Simulation summary

MoN4Nb2Zr (No. 156) by hybrid DFT (HSE06) → calculated E_gap 0.0 eV
ordered W0.5Mo0.5SeTe (No. 8), sheet, 3-layer-thick film by GW (G0W0 from r2SCAN) → calculated E_gap 1.5 eV
AgCNO (No. 11), sheet, 3-layer-thick film by HISS → calculated E_gap 4.7 eV
MgZr2Ir3 (P4/mmm) by rMS-RPBEl → calculated E_gap 0.0 eV
ordered WMn2Ge0.5Si0.5 (No. 123) by mBEEF → calculated E_gap 0.0 eV
Cu4Hf2Ni3 (No. 12) by DFT (PBEsol) → calculated E_gap 0.0 eV
InNb2Ru3 (No. 123), (110) face, film 9.0 angstroms in thickness by hybrid DFT (HSE06) → calculated E_gap 0.0 eV
Ga2GeS (No. 122), (110) face, film 15.8 angstroms in thickness by hybrid DFT (HSE06) → calculated E_gap 1.6 eV
ordered LaGa0.8Al0.2 (No. 123), (101) face, film 10.9 angstroms in thickness by HISS → calculated E_gap 0.0 eV
BaCaLaNbO6 (No. 8) by SCAN+rVV10 → calculated E_gap 3.9 eV
CdCsLiO2 (No. 2) by r2SCAN+D4 → calculated E_gap 2.0 eV
GeTi3 (No. 63) by HSE12s → calculated E_gap 0.0 eV
GaRhZr4 (No. 97), (100) face, film 13.3 angstroms in thickness by DFT-LDA → calculated E_gap 0.0 eV
HfPd5Si (No. 65) by hybrid DFT (HSE06) → calculated E_gap 0.0 eV
Au3Se4V (No. 215) by PBEsol+DMFT → calculated E_gap 0.0 eV
tolovkite (IrSSb) (No. 198) by hybrid DFT (HSE06) → calculated E_gap 2.2 eV